First-principles data

| compound | space group | system | theory | largest shift of a host atom [Å] |
|---|---|---|---|---|
| Ba₃Rh₂BiO₉ | #164 | neutral oxygen-site vacancy (V_O) (next to 1 Rh), calculated in a cell of 30 atoms | r2SCAN | 0.387 |
| BaGaAl | #156 | neutral interstitial barium (Baᵢ), calculated in a cell of 54 atoms | r2SCAN | 0.555 |
| Pt6Zn8Al | R-3 | neutral C interstitial, 30-atom cell | r2SCAN | 0.702 |
| K₃AuSn₄ | #59 | neutral helium in an interstitial position (Heᵢ), calculated in a cell of 32 atoms | r2SCAN | 0.787 |
| Mg₁₄GaSn | #123 | neutral oxygen in an interstitial position (Oᵢ), calculated in a cell of 32 atoms | r2SCAN | 0.094 |
| ZrTa₅Mo₆ | #12 | neutral tantalum-on-molybdenum antisite defect (Ta_Mo) (14-fold site), calculated in a cell of 24 atoms | r2SCAN | 0.051 |
| Ga₂Al₂BAs₅ | #8 | neutral aluminum-on-arsenic antisite defect (Al_As) (site 4 of 5), calculated in a cell of 30 atoms | r2SCAN | 0.196 |
| La₂TiIr₃Si₄ | #115 | neutral hydrogen in an interstitial position (Hᵢ), calculated in a cell of 30 atoms | r2SCAN | 0.167 |
| ZrSn₃S₇Se | #1 | neutral interstitial selenium (Seᵢ), calculated in a cell of 24 atoms | rVV10 | 1.284 |
| La₆RuPt₂Pd | #146 | neutral hydrogen in an interstitial position (Hᵢ), calculated in a cell of 30 atoms | r2SCAN | 0.117 |
| CaAlAsO | #186 | neutral interstitial aluminum (Alᵢ), calculated in a cell of 32 atoms | r2SCAN | 0.540 |
| Hf₃SnSe₈ | #10 | neutral hydrogen in an interstitial position (Hᵢ), calculated in a cell of 24 atoms | r2SCAN+D3(BJ) | 0.253 |